DFT results

ZnRuTaO6 in P42nm / r2SCAN shifted to the HSE06 gap / long-wavelength limit of the optical refractive index n∞ 2.59 / electronic part of the relative permittivity (εel) 6.69 / refractive index at a wavelength of 589 nm 2.92 / birefringence Δn at long wavelengths 0.042 / birefringence at 589 nm 0.066 / E_onset (direct absorption, α = 1/μm) 2.24 eV
NaCa2VF8 in Cmmm / r2SCAN+U shifted to the HSE06 gap / long-wavelength limit of the optical refractive index n∞ 1.43 / electronic part of the relative permittivity (εel) 2.03 / refractive index at a wavelength of 589 nm 1.43 / birefringence Δn at long wavelengths 0.047 / birefringence at 589 nm 0.049 / Vd 82
SrFeF6 in P-1 / r2SCAN+U shifted to the HSE06 gap / long-wavelength limit of the optical refractive index n∞ 1.74 / electronic part of the relative permittivity (εel) 3.01 / refractive index at a wavelength of 589 nm 1.91 / birefringence Δn at long wavelengths 0.178 / birefringence at 589 nm 0.323 / E_onset (direct absorption, α = 1/μm) 2.15 eV
PbMoF5 in C2/c / r2SCAN+U shifted to the HSE06 gap / long-wavelength limit of the optical refractive index n∞ 1.66 / electronic part of the relative permittivity (εel) 2.77 / refractive index at a wavelength of 589 nm 1.69 / birefringence Δn at long wavelengths 0.038 / birefringence at 589 nm 0.041 / Vd 32
K2SnSe3 in P-1 / r2SCAN+rVV10 shifted to the HSE06 gap / long-wavelength limit of the optical refractive index n∞ 2.18 / electronic part of the relative permittivity (εel) 4.75 / refractive index at a wavelength of 589 nm 2.35 / birefringence Δn at long wavelengths 0.133 / birefringence at 589 nm 0.141 / E_onset (direct absorption, α = 1/μm) 2.67 eV
C13H12Br2N4OPb in P-1 / r2SCAN+rVV10 shifted to the HSE06 gap / long-wavelength limit of the optical refractive index n∞ 1.93 / electronic part of the relative permittivity (εel) 3.74 / refractive index at a wavelength of 589 nm 2.02 / birefringence Δn at long wavelengths 0.418 / birefringence at 589 nm 0.514 / Vd 13
Rb2U3O8(IO3)4 in P-1 / r2SCAN shifted to the HSE06 gap / long-wavelength limit of the optical refractive index n∞ 1.89 / electronic part of the relative permittivity (εel) 3.58 / refractive index at a wavelength of 589 nm 1.94 / birefringence Δn at long wavelengths 0.147 / birefringence at 589 nm 0.159 / Vd 28
Sr5Ta4O15 in P-3m1 / r2SCAN shifted to the HSE06 gap / long-wavelength limit of the optical refractive index n∞ 2.02 / electronic part of the relative permittivity (εel) 4.09 / refractive index at a wavelength of 589 nm 2.06 / birefringence Δn at long wavelengths 0.073 / birefringence at 589 nm 0.079 / Vd 34
AgCuIn2Te2Se2 in C2 / r2SCAN+rVV10 shifted to the HSE06 gap / long-wavelength limit of the optical refractive index n∞ 3.08 / electronic part of the relative permittivity (εel) 9.50 / refractive index at a wavelength of 589 nm 3.48 / birefringence Δn at long wavelengths 0.068 / birefringence at 589 nm 0.121 / E_onset (direct absorption, α = 1/μm) 0.83 eV
Cs2KCuF6 in Fm-3m / r2SCAN shifted to the HSE06 gap / long-wavelength limit of the optical refractive index n∞ 1.56 / electronic part of the relative permittivity (εel) 2.43 / refractive index at a wavelength of 589 nm 1.58 / Vd 36 / E_onset (direct absorption, α = 1/μm) 4.32 eV / calculated onset energy in excess of the band gap Eg 0.00 eV
Nb2Co2GaSb in I-42d / r2SCAN shifted to the HSE06 gap / long-wavelength limit of the optical refractive index n∞ 4.52 / electronic part of the relative permittivity (εel) 20.5 / refractive index at a wavelength of 589 nm 6.44 / birefringence Δn at long wavelengths 0.008 / birefringence at 589 nm 0.076 / E_onset (direct absorption, α = 1/μm) 1.62 eV
Mg3As2 in R-3c / r2SCAN shifted to the HSE06 gap / long-wavelength limit of the optical refractive index n∞ 2.88 / electronic part of the relative permittivity (εel) 8.32 / refractive index at a wavelength of 589 nm 3.34 / birefringence Δn at long wavelengths 0.019 / birefringence at 589 nm 0.052 / E_onset (direct absorption, α = 1/μm) 2.03 eV
C11H8AgN5O3 in P-1 / r2SCAN+rVV10 shifted to the HSE06 gap / long-wavelength limit of the optical refractive index n∞ 1.87 / electronic part of the relative permittivity (εel) 3.48 / refractive index at a wavelength of 589 nm 1.93 / birefringence Δn at long wavelengths 0.397 / birefringence at 589 nm 0.454 / Vd 18
K4Eu2UGe4O16 in P-1 / r2SCAN shifted to the HSE06 gap / long-wavelength limit of the optical refractive index n∞ 1.68 / electronic part of the relative permittivity (εel) 2.81 / refractive index at a wavelength of 589 nm 1.70 / birefringence Δn at long wavelengths 0.040 / birefringence at 589 nm 0.041 / Vd 45
AuGaI4 in I-4 / r2SCAN+rVV10 shifted to the HSE06 gap / long-wavelength limit of the optical refractive index n∞ 2.27 / electronic part of the relative permittivity (εel) 5.14 / refractive index at a wavelength of 589 nm 2.42 / birefringence Δn at long wavelengths 0.002 / birefringence at 589 nm 0.016 / Vd 9.5
Ba2MgBiAs in Cmc21 / r2SCAN+rVV10 shifted to the HSE06 gap / long-wavelength limit of the optical refractive index n∞ 3.09 / electronic part of the relative permittivity (εel) 9.53 / refractive index at a wavelength of 589 nm 3.90 / birefringence Δn at long wavelengths 0.067 / birefringence at 589 nm 0.702 / E_onset (direct absorption, α = 1/μm) 1.05 eV